First-principles data

Ca$_2$LaPd$_4$Ga$_2$ (C2/m, #12); DFT-r2SCAN; colour CIELAB (L*) 76; colour CIELAB (a*) 5; colour CIELAB (b*) 6; colour CIELAB (C*) 7
Zr$_2$FeCo (P4/mmm, #123); DFT-r2SCAN; colour CIELAB (L*) 77; colour CIELAB (a*) 1; colour CIELAB (b*) 2; colour CIELAB (C*) 3
YNi$_2$Ge (R-3m, #166); DFT-r2SCAN; colour CIELAB (L*) 79; colour CIELAB (a*) 3; colour CIELAB (b*) 10; colour CIELAB (C*) 10
MgRhSi (P4/nmm); DFT-r2SCAN; colour CIELAB (L*) 76; colour CIELAB (a*) 2; colour CIELAB (b*) 2; colour CIELAB (C*) 3
Co$_2$N (Pnnm, #58); DFT-r2SCAN; colour CIELAB (L*) 82; colour CIELAB (a*) 0.00; colour CIELAB (b*) 4; colour CIELAB (C*) 4
ZrPd$_5$Pt$_6$ (Immm, #71); DFT-r2SCAN; colour CIELAB (L*) 84; colour CIELAB (a*) 0.00; colour CIELAB (b*) 2; colour CIELAB (C*) 2
Sr$_2$RhGa$_7$ (P-4m2, #115); DFT-r2SCAN; colour CIELAB (L*) 82; colour CIELAB (a*) -4; colour CIELAB (b*) 3; colour CIELAB (C*) 5
ScIr4CuGa2 (P4/mmm); DFT-r2SCAN; colour CIELAB (L*) 75; colour CIELAB (a*) 0.00; colour CIELAB (b*) -5; colour CIELAB (C*) 5
Sc$_3$PdSe (Cmcm, #63); DFT-r2SCAN; colour CIELAB (L*) 66; colour CIELAB (a*) 7; colour CIELAB (b*) 4; colour CIELAB (C*) 7
MgNiZn$_{11}$ (C2/m, #12); DFT-r2SCAN; colour CIELAB (L*) 87; colour CIELAB (a*) 2; colour CIELAB (b*) -2; colour CIELAB (C*) 3
Sr$_2$Au$_4$Ga$_3$Si (P-4m2, #115); DFT-r2SCAN; colour CIELAB (L*) 85; colour CIELAB (a*) 0.00; colour CIELAB (b*) 2; colour CIELAB (C*) 2
LaAu$_5$In (P4/nmm, #129); DFT-r2SCAN; colour CIELAB (L*) 82; colour CIELAB (a*) 1; colour CIELAB (b*) 6; colour CIELAB (C*) 6
CaPtAg (Cmcm, #63); DFT-r2SCAN; colour CIELAB (L*) 78; colour CIELAB (a*) 3; colour CIELAB (b*) 8; colour CIELAB (C*) 9
Ca$_2$Zn$_4$Al$_3$ (Cmce, #64); DFT-r2SCAN; colour CIELAB (L*) 87; colour CIELAB (a*) 0.00; colour CIELAB (b*) 3; colour CIELAB (C*) 3
Y8C3NSe4 (R-3m); DFT-r2SCAN; colour CIELAB (L*) 62; colour CIELAB (a*) -1; colour CIELAB (b*) 2; colour CIELAB (C*) 3
ZrTi$_2$PdN (P4/mmm, #123); DFT-r2SCAN; colour CIELAB (L*) 76; colour CIELAB (a*) -3; colour CIELAB (b*) -2; colour CIELAB (C*) 4
Li$_2$Mg$_2$RhPdZn$_2$ (P-4m2, #115); DFT-r2SCAN; colour CIELAB (L*) 85; colour CIELAB (a*) 3; colour CIELAB (b*) 7; colour CIELAB (C*) 7
Ca$_4$AlP (P2/c, #13); DFT-r2SCAN; colour CIELAB (L*) 65; colour CIELAB (a*) 6; colour CIELAB (b*) 9; colour CIELAB (C*) 11
ZrPt$_5$ (Cmmm, #65); DFT-r2SCAN; colour CIELAB (L*) 81; colour CIELAB (a*) -2; colour CIELAB (b*) 2; colour CIELAB (C*) 3
BaAgS$_5$ (C2/c, #15); r2SCAN+rVV10; colour CIELAB (L*) 49; colour CIELAB (a*) -1; colour CIELAB (b*) -5; colour CIELAB (C*) 6
HfTi$_3$CN$_3$ (Pm-3m, #221); DFT-r2SCAN; colour CIELAB (L*) 67; colour CIELAB (a*) 16; colour CIELAB (b*) 19; colour CIELAB (C*) 25
ZrPd6Pt2 (P42/mnm); DFT-r2SCAN; colour CIELAB (L*) 80; colour CIELAB (a*) 1; colour CIELAB (b*) 2; colour CIELAB (C*) 2
Rh$_2$NiAl (P4/mmm, #123); DFT-r2SCAN; colour CIELAB (L*) 82; colour CIELAB (a*) -1; colour CIELAB (b*) 3; colour CIELAB (C*) 3
MgPd$_4$Sn$_2$ (R-3m, #166); DFT-r2SCAN; colour CIELAB (L*) 79; colour CIELAB (a*) 7; colour CIELAB (b*) 25; colour CIELAB (C*) 26